Relaxed structures from a DFT study of P on As's site at the Ga core of the 90° Shockley partial in GaAs (F-43m)

They can include metastable forms and reference structures, such as a clean host or a free molecule. Learned potentials proposed many of the starting structures, and made any amorphous part.

The defect in the dipole's cell (As287Ga288P, charge +2), relaxed in r2SCAN:
576
Lattice="19.6274 -19.6999 0.0151 21.968 19.6999 -0.0305 0 0 16.0337" pbc="T T T"
As 20.435 -16.825 0.017
Ga 22.723 -15.992 0.021
As 15.679 -13.535 0.013
As 22.62 -13.537 0.012
Ga 17.999 -12.713 0.014
Ga 24.898 -12.674 0.004
As 10.979 -10.26 0.024
As 17.967 -10.252 0.007
Ga 20.287 -9.437 0.005
As 20.323 -6.978 0
Ga 22.641 -6.153 -0.003
Ga 29.504 -6.201 0.015
Ga 8.609 -6.116 0.02
As 29.563 -3.744 0.008
As 8.531 -3.646 0.025
Ga 3.817 -2.868 0.022
Ga 1.114 0.417 0.03
Ga 14.432 0.728 -0.007
As 35.446 2.823 0.004
As 7.622 2.893 -0.004
Ga 23.475 3.713 -0.013
Ga 37.757 3.707 -0.009
As 30.6 6.101 0.03
As 16.684 6.173 -0.007
As 23.582 6.166 -0.007
Ga 32.938 6.95 0.001
Ga 18.995 6.977 -0.01
Ga 25.915 6.979 -0.001
As 12.134 9.413 -0.015
As 19.014 9.425 -0.003
As 25.951 9.441 -0.002
Ga 14.43 10.208 0.021
Ga 21.316 10.258 -0.009
Ga 28.278 10.263 0.012
As 21.28 12.714 -0.01
As 28.257 12.732 -0.002
Ga 16.689 13.463 -0.012
Ga 23.585 13.54 -0.011
As 23.479 15.997 -0.018
Ga 18.851 16.796 -0.019
As 3.465 -0.416 0.095
Ga 8.005 0.436 0.091
Ga 30.587 3.616 0.084
As 14.404 12.644 0.065
Ga 31.874 -3.018 0.213
As 32.432 -0.629 0.724
As 34.725 -0.62 1.742
Ga 11.057 0.66 1.776
As 12.22 -3.608 1.884
As 28.791 -0.477 1.943
Ga 24.33 0.429 1.924
As 10.916 3.047 1.942
As 16.984 -16.819 2.014
Ga 19.287 -15.986 2.021
As 19.169 -13.534 2.015
As 26.039 -13.497 1.996
Ga 14.471 -12.752 2.019
Ga 21.472 -12.714 2.014
As 14.465 -10.269 2.012
As 21.437 -10.26 2.007
As 28.301 -10.246 1.989
Ga 30.613 -9.505 1.999
Ga 9.813 -9.407 2.033
Ga 16.799 -9.443 2.014
Ga 23.737 -9.432 2.006
As 30.606 -7.081 2.004
As 16.84 -6.971 2.015
As 23.767 -6.98 2
As 9.82 -6.913 2.023
Ga 19.178 -6.16 2.005
Ga 26.071 -6.172 1.997
Ga 12.169 -6.096 1.956
As 5.034 -3.667 2.033
As 19.306 -3.697 2.006
As 26.166 -3.716 1.992
Ga 35.107 -3.039 2.007
Ga 14.636 -2.864 1.952
Ga 21.646 -2.861 1.993
Ga 28.471 -2.933 2.008
As 15.067 -0.402 2.012
As 21.972 -0.413 1.974
Ga 17.446 0.429 1.986
Ga 39.276 0.429 1.974
As 4.24 2.874 2.01
As 17.677 2.876 1.979
As 24.633 2.874 1.979
Ga 34.156 3.569 2.009
Ga 20.006 3.703 1.981
Ga 27.009 3.669 1.993
Ga 6.484 3.768 1.983
Ga 13.24 3.77 1.96
As 27.086 6.137 1.998
As 34.1 6.069 1.996
As 13.259 6.198 1.983
As 20.119 6.154 1.995
Ga 29.435 6.937 2.04
Ga 8.688 7.029 1.952
Ga 15.562 6.977 2.005
Ga 22.434 6.989 1.996
As 15.574 9.411 2.02
As 22.47 9.445 1.998
As 29.459 9.425 2.016
Ga 17.867 10.234 2.003
Ga 24.788 10.271 1.999
As 17.831 12.681 2.003
As 24.765 12.733 1.996
Ga 20.116 13.52 1.995
Ga 27.083 13.569 2.004
As 20.007 15.973 1.984
Ga 22.287 16.813 1.983
As 21.965 19.27 1.991
Ga 32.891 -6.303 2.112
Ga 7.353 -2.792 2.065
Ga 4.668 0.431 2.075
As 31.708 2.769 2.136
As 32.855 -3.874 2.237
As 7.078 -0.33 2.216
Ga 31.035 0.395 2.451
As 11.744 -0.425 3.824
Ga 11.137 -2.842 3.947
As 38.08 -0.433 3.917
Ga 27.647 0.404 3.897
Ga 35.696 0.412 3.88
As 20.44 -16.825 4.023
Ga 22.727 -15.992 4.031
As 15.676 -13.547 4.018
As 22.615 -13.543 4.019
Ga 17.997 -12.722 4.017
Ga 24.901 -12.715 4.017
As 10.979 -10.271 4.03
As 17.97 -10.262 4.013
As 24.861 -10.271 4.009
Ga 27.153 -9.47 3.999
Ga 13.303 -9.405 4.01
Ga 20.288 -9.444 4.01
As 20.326 -6.985 4.004
As 27.156 -7.04 4.002
As 13.322 -6.914 3.993
Ga 29.467 -6.334 4.008
Ga 22.64 -6.156 4.002
Ga 15.673 -6.115 4.008
Ga 8.663 -6.032 4.037
As 29.46 -3.92 3.996
As 36.239 -3.771 4.03
As 22.76 -3.7 3.994
As 15.763 -3.635 4.009
As 8.671 -3.52 4.046
Ga 3.788 -2.877 4.025
Ga 18.151 -2.857 3.998
Ga 25.075 -2.875 3.991
As 3.459 -0.421 4.024
As 18.47 -0.407 4.03
As 25.346 -0.423 3.963
Ga 1.134 0.421 3.998
Ga 20.844 0.426 3.988
As 28.147 2.827 4.02
As 14.286 2.898 3.971
As 21.133 2.873 3.984
As 35.417 2.854 3.997
As 7.562 3.005 4.014
Ga 16.595 3.701 4.002
Ga 23.477 3.704 3.982
Ga 37.755 3.695 3.981
Ga 9.814 3.87 4.011
As 16.677 6.147 4.007
As 23.589 6.163 3.994
As 9.83 6.279 3.961
Ga 32.94 6.935 4.01
Ga 12.136 7.01 3.996
Ga 18.982 6.968 4.001
Ga 25.923 6.984 3.998
As 12.132 9.436 3.999
As 19.011 9.416 4.003
As 25.965 9.453 4
Ga 14.439 10.196 4.034
Ga 21.31 10.252 4.002
Ga 28.297 10.29 4.012
As 21.274 12.706 3.999
As 28.298 12.775 4.004
Ga 16.69 13.48 4.016
Ga 23.575 13.532 3.997
As 23.46 15.986 3.99
Ga 18.854 16.815 3.981
Ga 14.033 0.463 4.058
Ga 30.57 3.608 4.131
As 30.594 6.093 4.073
As 14.423 12.622 4.075
Ga 31.67 -3.045 4.24
Ga 8.061 0.621 4.334
As 31.155 -0.641 4.769
Ga 10.268 0.619 5.445
As 28.851 -0.625 5.756
As 34.782 -0.483 5.928
Ga 39.255 0.417 5.932
As 10.934 2.941 5.938
As 16.961 -16.828 6.02
Ga 19.271 -15.998 6.026
As 19.159 -13.543 6.025
As 26.036 -13.497 6.036
Ga 14.508 -12.71 6.023
Ga 21.464 -12.723 6.025
As 21.429 -10.268 6.017
As 14.484 -10.241 6.011
As 28.302 -10.241 6.007
Ga 30.61 -9.486 6.023
Ga 9.814 -9.409 6.034
Ga 16.813 -9.426 6.011
Ga 23.729 -9.443 6.012
As 30.605 -7.057 6.032
As 16.849 -6.962 5.999
As 23.754 -6.993 6.009
As 9.823 -6.916 6.037
Ga 19.184 -6.154 6.003
Ga 26.057 -6.2 6.007
Ga 12.168 -6.079 6.019
As 26.126 -3.755 6.004
As 4.994 -3.706 6.023
As 19.309 -3.696 5.991
As 12.221 -3.587 6.028
Ga 28.427 -3.029 5.982
Ga 21.647 -2.863 5.994
Ga 35.082 -2.947 6.017
Ga 7.293 -2.819 6.037
Ga 14.628 -2.793 6.043
As 21.965 -0.414 5.986
Ga 24.293 0.44 5.978
As 4.225 2.877 6.027
As 17.695 2.865 6.004
As 24.61 2.883 5.996
Ga 13.216 3.745 5.992
Ga 20.016 3.694 5.995
Ga 26.971 3.697 5.994
Ga 34.236 3.685 6.039
Ga 6.48 3.765 6.043
As 20.121 6.149 6.002
As 34.154 6.147 6.013
As 13.255 6.181 5.992
As 27.073 6.156 6.01
Ga 8.69 7.029 5.986
Ga 15.557 6.97 6.016
Ga 22.435 6.978 5.999
Ga 29.418 6.965 6.048
As 15.575 9.406 6.035
As 22.468 9.434 6.004
As 29.453 9.442 6.024
Ga 17.871 10.225 6.009
Ga 24.783 10.254 6.004
As 17.841 12.668 6.008
As 24.749 12.713 6.001
Ga 20.12 13.53 6.001
Ga 27.063 13.539 6.003
As 20.009 15.987 5.99
Ga 22.291 16.825 5.993
As 21.985 19.284 5.971
Ga 32.9 -6.291 6.089
As 6.741 -0.407 6.122
Ga 4.461 0.416 6.072
Ga 17.319 0.425 6.051
As 32.869 -3.858 6.17
As 14.923 -0.338 6.171
As 31.908 2.821 6.151
Ga 32.554 0.44 6.459
As 10.169 -0.4 7.704
Ga 10.805 -2.792 7.932
As 25.501 -0.419 7.92
Ga 27.898 0.418 7.888
Ga 35.936 0.387 7.885
As 20.428 -16.827 8.035
Ga 22.715 -15.993 8.039
As 15.68 -13.536 8.031
As 22.618 -13.538 8.031
Ga 17.999 -12.712 8.03
Ga 24.896 -12.675 8.026
As 10.979 -10.26 8.041
As 17.967 -10.251 8.021
As 24.875 -10.232 8.019
Ga 13.312 -9.428 8.019
Ga 20.286 -9.436 8.02
Ga 27.174 -9.424 8.01
As 13.354 -6.952 7.998
As 20.322 -6.976 8.013
As 27.198 -6.981 8.015
Ga 22.639 -6.151 8.012
Ga 29.506 -6.203 8.031
Ga 8.59 -6.13 8.04
Ga 15.7 -6.147 8.009
As 36.231 -3.794 8.004
As 8.498 -3.67 8.046
As 15.828 -3.687 7.996
As 22.76 -3.69 8.003
As 29.564 -3.746 8.025
Ga 3.807 -2.869 8.041
Ga 18.189 -2.871 8.001
Ga 25.081 -2.86 8.001
As 18.537 -0.427 7.985
As 38.236 -0.437 7.972
Ga 1.105 0.415 8.049
Ga 20.858 0.426 7.98
As 35.447 2.822 8.022
As 7.623 2.882 8.015
As 21.142 2.873 8.001
As 28.18 2.856 7.977
As 14.362 3.006 8.005
Ga 23.474 3.711 8.002
Ga 37.759 3.706 8.009
Ga 9.857 3.79 7.953
Ga 16.643 3.763 8.007
As 30.599 6.101 8.047
As 9.834 6.218 7.971
As 16.713 6.192 8.016
As 23.581 6.164 8.009
Ga 32.937 6.95 8.018
Ga 12.13 6.995 7.994
Ga 19.008 6.998 8.009
Ga 25.912 6.975 8.016
As 12.132 9.419 8.002
As 19.025 9.441 8.015
As 25.946 9.435 8.015
Ga 14.43 10.211 8.039
Ga 21.323 10.267 8.008
Ga 28.271 10.254 8.029
As 21.282 12.72 8.007
As 28.244 12.719 8.015
Ga 16.69 13.466 8.005
Ga 23.584 13.542 8.007
As 23.473 15.997 8
Ga 18.854 16.798 7.998
As 3.449 -0.418 8.114
Ga 7.883 0.403 8.11
Ga 30.585 3.616 8.099
As 14.405 12.647 8.082
Ga 31.874 -3.017 8.23
Ga 13.876 0.627 8.259
As 32.433 -0.628 8.741
Ga 11.644 0.623 9.331
As 34.726 -0.619 9.759
As 12.239 -3.573 9.877
Ga 24.337 0.43 9.934
As 10.971 2.941 9.925
As 16.984 -16.819 10.034
Ga 19.286 -15.986 10.04
As 19.168 -13.533 10.033
As 26.041 -13.504 10.014
Ga 14.47 -12.752 10.036
Ga 21.471 -12.713 10.032
As 14.466 -10.268 10.029
As 21.436 -10.258 10.023
As 28.301 -10.247 10.006
Ga 30.612 -9.505 10.018
Ga 9.816 -9.399 10.049
Ga 16.8 -9.441 10.028
Ga 23.735 -9.429 10.023
As 30.606 -7.08 10.023
As 16.841 -6.972 10.024
As 23.765 -6.977 10.017
As 9.828 -6.905 10.036
Ga 19.178 -6.159 10.019
Ga 26.069 -6.167 10.015
Ga 12.175 -6.062 9.966
As 19.308 -3.698 10.014
As 26.162 -3.712 10.008
Ga 35.108 -3.038 10.024
Ga 21.647 -2.859 10.006
Ga 28.469 -2.933 10.023
Ga 14.678 -2.817 9.978
As 28.787 -0.476 9.958
As 15.226 -0.406 10.015
As 21.986 -0.411 9.973
Ga 17.513 0.42 10.011
Ga 39.281 0.429 9.998
As 4.235 2.872 10.027
As 17.722 2.872 10.004
As 24.633 2.876 9.997
Ga 34.155 3.569 10.026
Ga 20.027 3.706 10.008
Ga 27.008 3.671 10.01
Ga 6.484 3.756 9.99
Ga 13.207 3.839 9.978
As 27.087 6.139 10.014
As 34.1 6.069 10.014
As 13.272 6.25 10.013
As 20.13 6.158 10.012
Ga 8.691 7.026 9.965
Ga 15.577 6.996 10.018
Ga 22.439 6.991 10.014
As 15.583 9.426 10.038
As 22.473 9.447 10.015
As 29.462 9.428 10.032
Ga 17.874 10.246 10.02
Ga 24.788 10.271 10.017
As 17.835 12.691 10.021
As 24.761 12.731 10.014
Ga 20.12 13.526 10.013
Ga 27.078 13.564 10.022
As 20.01 15.978 10.003
Ga 22.289 16.816 10.004
As 21.973 19.273 10.021
Ga 32.891 -6.302 10.129
As 5.024 -3.674 10.051
Ga 7.34 -2.801 10.091
Ga 4.64 0.426 10.104
Ga 29.436 6.94 10.057
As 31.706 2.77 10.153
As 32.855 -3.872 10.255
As 7.023 -0.348 10.251
Ga 31.032 0.395 10.466
As 11.777 -0.36 11.658
Ga 11.185 -2.756 11.934
As 38.08 -0.432 11.937
Ga 27.645 0.405 11.914
Ga 35.695 0.412 11.898
Ga 9.852 3.831 11.938
As 20.442 -16.825 12.044
Ga 22.729 -15.993 12.047
As 15.675 -13.547 12.035
As 22.616 -13.543 12.037
Ga 17.997 -12.721 12.034
Ga 24.902 -12.716 12.028
As 10.98 -10.268 12.046
As 17.969 -10.261 12.029
As 24.861 -10.271 12.025
Ga 27.153 -9.469 12.014
Ga 13.303 -9.399 12.024
Ga 20.287 -9.442 12.027
As 20.325 -6.984 12.021
As 27.155 -7.038 12.018
As 13.324 -6.906 12.001
Ga 29.465 -6.333 12.025
Ga 22.638 -6.153 12.019
Ga 15.682 -6.129 12.025
Ga 8.674 -6.014 12.046
As 29.458 -3.919 12.013
As 36.239 -3.769 12.048
As 15.786 -3.659 12.019
As 22.758 -3.697 12.011
Ga 3.792 -2.878 12.046
Ga 18.172 -2.865 12.018
Ga 25.074 -2.871 12.009
As 18.575 -0.423 12.026
As 25.344 -0.419 11.982
Ga 1.144 0.422 12.035
Ga 14.071 0.43 11.967
Ga 20.911 0.427 12.011
As 28.147 2.828 12.037
As 14.295 2.887 11.966
As 21.15 2.877 12.013
As 35.416 2.854 12.014
As 7.58 2.998 12.019
Ga 16.592 3.698 11.994
Ga 23.487 3.709 12.007
Ga 37.755 3.696 11.999
As 16.685 6.147 12.018
As 23.596 6.168 12.013
As 9.84 6.252 11.96
Ga 32.94 6.938 12.027
Ga 12.134 7.02 12.013
Ga 18.986 6.97 12.013
Ga 25.928 6.989 12.016
As 12.13 9.444 12.025
As 19.014 9.418 12.019
As 25.97 9.458 12.017
Ga 14.438 10.199 12.049
Ga 21.313 10.255 12.019
Ga 28.302 10.297 12.028
As 21.276 12.709 12.017
As 28.308 12.783 12.019
Ga 16.69 13.482 12.033
Ga 23.577 13.534 12.016
As 23.464 15.988 12.01
Ga 18.854 16.816 11.999
As 8.705 -3.502 12.051
As 3.474 -0.42 12.075
Ga 30.57 3.609 12.148
As 30.595 6.095 12.09
As 14.423 12.625 12.092
Ga 31.668 -3.045 12.257
Ga 8.059 0.609 12.326
As 31.152 -0.64 12.785
Ga 10.333 0.675 13.302
As 28.848 -0.624 13.774
As 34.778 -0.484 13.944
As 10.944 2.969 13.931
As 16.962 -16.827 14.038
Ga 19.273 -15.997 14.044
As 19.159 -13.542 14.042
As 26.041 -13.497 14.047
Ga 14.507 -12.709 14.039
Ga 21.464 -12.722 14.041
As 21.428 -10.267 14.034
As 14.483 -10.24 14.025
As 28.304 -10.248 14.018
Ga 30.608 -9.482 14.044
Ga 9.817 -9.404 14.05
Ga 16.814 -9.431 14.031
Ga 23.728 -9.442 14.027
As 16.852 -6.969 14.02
As 23.753 -6.992 14.025
As 9.829 -6.908 14.047
Ga 19.187 -6.159 14.025
Ga 26.056 -6.2 14.024
Ga 12.173 -6.069 14.026
As 26.125 -3.754 14.021
As 5.013 -3.698 14.04
As 19.317 -3.701 14.015
As 12.225 -3.572 14.027
Ga 28.425 -3.028 13.999
Ga 21.656 -2.863 14.018
Ga 35.08 -2.947 14.034
Ga 7.324 -2.828 14.04
As 15.071 -0.402 14.024
As 21.985 -0.416 14.025
Ga 17.455 0.43 14.015
Ga 24.308 0.441 14.009
Ga 39.253 0.418 13.951
As 4.238 2.88 14.042
As 17.683 2.877 14.017
As 24.617 2.885 14.019
Ga 13.236 3.728 13.976
Ga 20.014 3.701 14.017
Ga 26.977 3.699 14.014
Ga 6.492 3.767 14.037
As 34.154 6.148 14.029
As 13.261 6.168 14.006
As 20.122 6.153 14.017
As 27.076 6.16 14.028
Ga 8.697 7.019 13.979
Ga 15.556 6.973 14.018
Ga 22.439 6.982 14.017
As 15.575 9.407 14.049
As 22.47 9.438 14.021
As 29.456 9.448 14.041
Ga 17.871 10.223 14.023
Ga 24.787 10.259 14.022
As 17.841 12.667 14.025
As 24.757 12.718 14.018
Ga 20.119 13.529 14.018
Ga 27.074 13.546 14.018
As 20.01 15.986 14.008
Ga 22.292 16.824 14.012
As 21.981 19.283 13.994
As 30.603 -7.054 14.052
Ga 32.899 -6.291 14.106
Ga 14.643 -2.861 14.055
Ga 4.514 0.424 14.112
Ga 34.235 3.685 14.056
Ga 29.421 6.969 14.066
As 32.867 -3.858 14.187
As 6.822 -0.407 14.17
As 31.908 2.821 14.167
Ga 32.551 0.439 14.475
As 10.449 -0.338 15.717
As 25.506 -0.421 15.949
Ga 27.901 0.417 15.91
Ga 35.932 0.388 15.9
Ga 9.837 3.815 15.925
As 24.875 -10.232 16.033
Ga 13.312 -9.43 16.034
Ga 27.176 -9.429 16.021
As 13.35 -6.953 16.011
As 27.199 -6.985 16.029
Ga 15.7 -6.163 16.031
As 36.23 -3.797 16.021
As 15.833 -3.698 16.024
As 22.763 -3.693 16.026
Ga 18.197 -2.878 16.024
Ga 25.084 -2.862 16.021
Ga 10.854 -2.79 15.97
As 18.531 -0.429 16.021
As 38.228 -0.44 15.987
Ga 20.862 0.426 16.013
As 21.137 2.873 16.019
As 28.184 2.856 15.996
P 14.299 3.03 15.997
Ga 16.581 3.739 16.013
As 9.835 6.234 15.983
Ga 12.136 6.989 16.002
